ScRh3B (space group Pm-3m), C substituting for B, 25% C by LDA → electronic density of states near the Fermi level (within about 0.4 eV) 0.479 states/eV per atom
FeI₃ (iron triiodide) (space group P-31m, No. 162), Cᵢ⁰, 24 atoms/cell by rev-vdW-DF2 → electronic density of states near the Fermi level (within about 0.4 eV) 0.962 states/eV per atom, spin polarization around the Fermi energy -34.78 %, M_tot per cell 13.73 μB, maximum site-projected spin moment 3.286 μB
ordered Mo₀.₅W₀.₅GeSi (space group I4₁md, No. 109) by r2SCAN+SOC → electronic density of states near the Fermi level (within about 0.4 eV) 0.140 states/eV per atom
CoCrFeO₄ (space group Imma, No. 74) by PBE (remark: not the ground state) → electronic density of states near the Fermi level (within about 0.4 eV) 0.572 states/eV per atom, spin polarization around the Fermi energy -51.98 %, maximum site-projected spin moment 2.786 μB, mixing energy relative to CoFe₂O₄ and CoCr₂O₄ in the Fd-3m structure 2.652 meV/atom